Calculated properties

At the RPBE on r²SCAN geometries level, Rh on Ti's site in Ti2AlN (P63/mmc) (remark: not checked against measurements) shows a defect formation energy of dissolved Rh, chemical potentials fixed by bulk Rh and bulk Ti of 1.85 eV. According to PBEsol on rescaled r²SCAN geometries, interstitial oxygen (O_i) in cubic N1 W1 (Pm-3m) (ground-state site, O displaces host N from its site, 4-fold W coordination, ejected N off the lattice, O supplied by H2O, H2 released) (remark: not checked against measurements; the lowest interstitial has a host atom off its site, which may take a high barrier to reach; in the undisturbed crystal it would dissolve less, bind to vacancies much more strongly and perhaps move faster) has a solution energy without ZPE correction of 0.71 eV and a ZPE-corrected solution energy (ZPE from r2SCAN) of 0.50 eV. At the PBE0-D3(BJ) on r²SCAN+rVV10 geometries level, one H2O molecule in non-crystalline GeSe2 (energetically preferred site in one glass model, centered 2.52 Å from the nearest atom of the unperturbed network, closest approach O–Ge at 1.98 Å) (remark: not checked against measurements; a learned potential made the glass; bonds of the glass change) shows a solution energy (relative to the free gas, negative if bound) of -0.56 eV. At the PBEsol on r²SCAN geometries level, Ir interstitial in a-Na2Si2O5 (in charge state +2, E_F = (E_VBM + E_CBM)/2, averaged over the most favourable site per cell) (remark: not checked against measurements; a learned potential made the glass) shows a solution energy referenced to bulk Ir of 3.81 eV and a solution energy relative to a free Ir atom of -4.57 eV.